First-principles data

## Ti3SiC2 in P63/mmc, #194, bound H–vacancy pair, with the vacancy on the Si site,
RPBE on rescaled r2SCAN geometries results
remark: not checked against measurements
log10 of the vacancies per host atom needed to trap half of the H (100 °C): -14.4
log10 of the vacancies per host atom needed to trap half of the H (400 °C): -8.1
log10 of the vacancies per host atom needed to trap half of the H (800 °C): -5.1

## Ta4N5 in I4/m, #87, bound H–vacancy pair, with the vacancy on the N site,, lowest in energy of the symmetry-distinct N sites
r²SCAN results
remark: not checked against measurements
log10 of the vacancies per host atom needed to trap half of the H (100 °C): -20.9
log10 of the vacancies per host atom needed to trap half of the H (400 °C): -11.6
log10 of the vacancies per host atom needed to trap half of the H (800 °C): -7.3